Simulation summary

With RPBE, we obtain for diffusion of the pair of substitutional As and a vacancy on Si sites in bulk tetragonal MoSi2 (remark: the same calculation in r2SCAN missed its lab check) an Em of 0.83 eV.
Calculations on O-site C with added H close to the a-SiO2/a-InGaZnO4 interface (in the amorphous SiO2, 1.2 Å away from interface 1) with HISS (remark: one site in one model; a metastable level in HSE06; the passivant doesn't stay bonded at the defect; the defect moves or rebonds away from this site; a nearby site is lower; a lower state of another sort isn't counted; includes a wider rearrangement of the stack; an unsure charge correction; the same calculation in HSE06 missed its lab check) yield a Fermi level above the amorphous InGaZnO4 VBM at which charge states +4 and +3 have equal formation energy of 2.60 eV.
Calculations on an In_Zr center in monoclinic ZrO2 (charge 0, spin 1/2, about C1 symmetry, nucleus: Zr with 7 O at 2.06 to 2.28 Å, 2.13 Å from the atom with the most spin) with HSE06 (remark: a lower, rearranged state exists) yield an e²qQ/h (⁹¹Zr) of -20.4 MHz, a quadrupole asymmetry parameter of 0.88, a spin density integrated over the atom's Voronoi cell of -0.008 electrons, a l = 0 projected spin population in the atom's PAW sphere of -0.002 electrons, an atomic p spin population ρp (PAW sphere) of -0.001 electrons and a d-projected spin magnetization within the atom's PAW sphere of -0.007 electrons.
With DD-r2SCAN, we obtain for a Cr_Ga center in zinc-blende GaSb (F-43m, No. 216) (total spin moment of 3 μB in the 0 charge state and 4 μB in the -1 charge state) (remark: may be a broken-symmetry spin state; from an extrapolated curve; such barriers missed their lab check, and real ones can be far lower) a classical electron capture barrier at charge 0 from the configuration coordinate diagram of 0.31 eV and a classical h⁺ capture barrier (CCD curve crossing, q_initial = -1) of 0.25 eV.
Calculations on Au_Si-Ga_Si in diamond cubic Si (Fd-3m, No. 227) (spin-1/2 center with charge +1, near-Cs symmetry) with DD-PBE0 on HSE06 geometries yield a net unpaired spin on all gold atoms combined of 0.14 electrons, a net unpaired spin on all gallium atoms combined of 0.01 electrons and a net unpaired spin on all silicon atoms combined of 0.84 electrons.
Calculations on an In atom (bonded to 6 O; 3.21 Å from the defect) at an O vacancy holding two H (charge +2; as one H on metal and a hydroxyl; the missing O was bonded to 2 In and 2 Zn; nearest metals In at 2.1 Å, In at 2.2 Å, Zn at 2.6 Å, Zn at 3.1 Å and Zn at 3.2 Å) in amorphous In-Ga-Zn-O (In:Ga:Zn = 2:1:3) with r2SCAN (remark: such values missed their lab check, which had only other elements; a learned potential made the glass) yield an indium-115 quadrupolar coupling C_Q of 273 MHz and a η (EFG) of 0.73.
With r2SCAN-D4//ωB97X-D3(BJ), we obtain for the gas-phase dissociative ionization e⁻ + MnCp(CO)2(OH2) → MnCp(CO)2⁺ + H2O + 2 e⁻ (remark: not checked against measurements; a ground state's spin is unsure) a thermochemical threshold at 0 K of 7.84 eV.
With HSE06, we obtain for interstitial oxygen near the interfaces of SiO2 with the two polar faces of Al0.25Ga0.75N (0.3 Å into the amorphous SiO2 from interface 2, the N face, (000-1), of Al0.25Ga0.75N against SiO2, bonded to 1 Ga + 1 O + 1 Si at charge +2, bonded to 1 Ga + 1 Si at charge -2) (remark: one site in one model; the defect moves or rebonds away from this site; not converged with the cell's size; an unsure charge correction; its depth differs with its charge; this method missed its lab check; includes rebonding) a mass-weighted displacement ΔQ between charge states 0 and -2 of 23.2 amu^½ Å.
With transition-state theory with Eckart tunneling on ωB97M-V//ωB97X-D3(BJ), we obtain for the gas-phase formation of Si(OCH3)(OH)3 and CH3OH from Si(OCH3)2(OH)2 and H2O by protonolysis (remark: this method missed its lab check on rates) a log10 k at 100 °C (high-pressure limit, k in cm³ molecule⁻¹ s⁻¹) of -26.0, a log10 k at 200 °C (high-pressure limit, k in cm³ molecule⁻¹ s⁻¹) of -23.6, a log10 k at 300 °C (high-pressure limit, k in cm³ molecule⁻¹ s⁻¹) of -22.1 and a log10 k at 400 °C (high-pressure limit, k in cm³ molecule⁻¹ s⁻¹) of -21.0.
Calculations on a Ga atom (bonded to 5 O; to 4 O without the defect; 3.74 Å from the defect) at interstitial H (charge -1; as H on metal; nearest metals Ga at 1.5 Å, Ga at 2.4 Å, Ga at 3.1 Å, Ga at 3.2 Å and Ga at 3.3 Å) in amorphous Ga2O3 with r2SCAN (remark: such values missed their lab check; a learned potential made the glass; usually not the lowest form at this charge) yield a ⁷¹Ga C_Q of 18.8 MHz and a η (EFG) of 0.83.
With r2SCAN, we obtain for a Pd_Ga center in zinc-blende GaP (total spin moment of 3 μB in the 0 charge state and 2 μB in the -1 charge state) (remark: the spin is unsure; such energies were too low in their lab check) a photon energy of vertical emission on electron capture at charge 0, if radiative of 1.07 eV, a vertical optical transition energy for electron ionization at q = -1 of 1.40 eV, an Eem for hole capture at q = -1 (vertical, if radiative) of 0.45 eV and a vertical photoionization energy for hole emission from charge state 0 of 0.78 eV.
Calculations on an O atom (bonded to 2 In and 1 Ga at 1.84 to 2.14 Å) in amorphous In-Ga mixed oxide with a molar In-to-Ga ratio of 1:1 (pristine, quenched model 7) with r2SCAN (remark: such values missed their lab check; a learned potential made the glass) yield an electric quadrupole coupling constant C_Q of the O-17 nucleus of 5.29 MHz and a η (EFG) of 0.71.
With LAK on r2SCAN geometries, we obtain for the F-43m AlSb host with silicon incorporated at 1.56% of the antimony lattice positions (2.7×10²⁰ cm⁻³) (periodically arranged neutral impurities, cell dimensions from r2SCAN+rVV10 for the undoped crystal, no spin-orbit interaction) (remark: the same calculation in HSE06 missed its lab check) an optical m* (undoped host, RBA, same hole density p) of 0.405 m₀ and an unscreened ħω_p (undoped host, rigid bands, same hole concentration) of 0.954 eV.
With r2SCAN ΔSCF on r2SCAN+rVV10 geometries, we obtain for an O atom (in O3; bonded to O, and to C of the surface) of reacted O3 (turned into CH3O3 (with CH3 from the slab, on Si)) on a-SiO2 terminated by OSi(CH3)3 (2.1 nm⁻²) and OH (2.1 nm⁻²) (0.69 nm⁻² coverage) (remark: its lab check passed, but had no case like this; one small patch, and a learned potential made the glass; the surface is metastable, as it has a lower form; other products may be lower) a BE(O 1s) relative to E_vac of the surface prior to adsorption (single-line experimental calibration) of 538.78 eV, an O 1s core-level shift with respect to the substrate line of 1.20 eV, an initial-state contribution to the O 1s core-level shift relative to the substrate peak of 1.33 eV and a ΔBE_final(O 1s) vs. substrate peak of -0.13 eV.
Calculations on Sn-O bond breaking by F⁻(aq) in SnO2 modeled as a Sn(OH)3-OSn(OH)3 cluster (+2 explicit H₂O, c(etchant) = 1 mol/L, metal first coordinates the entering group, alternative to the most favorable path found) with PBE0-D3(BJ)/SMD//B3LYP-D4 (remark: this method missed its lab check; the metal has fewer neighbors than in many solids, so may react far more easily than its film; the metal may hold too few waters; ωB97M-V's barriers on metals are below measured ones; forms with a further bridge, which can be much lower, were left out) yield a Δ‡G at 25 °C (greatest increase from the reactants or any preceding local minimum) of 40.9 kJ mol⁻¹.
With r2SCAN-D4//ωB97X-D3(BJ), we obtain for the gas-phase dissociative ionization e⁻ + Si(NMe2)3(OiPr) → Si(NMe2)2(OiPr) + NMe2⁺ (rearranged) + 2 e⁻ (remark: not checked against measurements) a thermochemical threshold at 0 K of 9.87 eV.